Q: What does r2SCAN+rVV10 give for the reaction O-H* + InMe3 → O-InMe2* + CH4 (first ligand exchange) on GaN(0001), with OH on three in four of the top Ga atoms and H2O on the rest (1.05 nm² cell) (remark: other bonds change too; the polar slab has an unscreened field)?
A: The R(H-C) in the transition-state geometry, new bond is 1.48 Å, the R(In-O) in the transition-state geometry, new bond is 3.14 Å, the transition-state interatomic distance of the O–H bond broken in the reaction is 1.17 Å, the transition-state interatomic distance of the In–C bond broken in the reaction is 2.34 Å and the lower bound on the imaginary vibrational wavenumber of the transition state is 781 cm⁻¹.